{"compound": "hydroxylated β-Ga2O3(010) surface with 5.8 terminal and 5.8 bridging OH groups per nm²", "system": "adsorbed product of the step OH* + aniline → NHPh* + H2O, coverage 0.73 per nm²", "method": "r2SCAN on r2SCAN+rVV10 geometries", "remark": "the product may have lower forms", "adsorption-induced vacuum level shift ΔE_vac (relative to the surface without adsorbate) [eV]": 0.24}
{"compound": "HfO2(-111) (monoclinic, hydroxylated, 2.3 terminal OH nm⁻² + 2.3 bridging OH nm⁻²)", "system": "intact adsorbed SiHMe3, coverage 0.76 per nm²", "method": "r2SCAN on r2SCAN+rVV10 geometries", "adsorption-induced vacuum level shift ΔE_vac (relative to the surface without adsorbate) [eV]": -0.44}